Calculated properties

Within DD-PBE0 on HSE06 geometries, a substitutional Au atom complexed with F in an interstitial position in Si-I (charge +1, spin 1/2, about Cs symmetry, nucleus: Si with 3 Si at 2.34 Å and 1 Au at 2.46 Å, with the most spin) (remark: the isotropic part lacks core polarization) is found to have an isotropic ²⁹Si hyperfine coupling a of -72.5 MHz and an axial ²⁹Si hyperfine coupling b (A∥ = a + 2b) of -33.3 MHz.